DFT results

Si2H2Cl4 in P21/c, +0.5% uniaxial strain along [001]
functional: MS-PBEl
theoretical VBM–CBM gap: 5.18 eV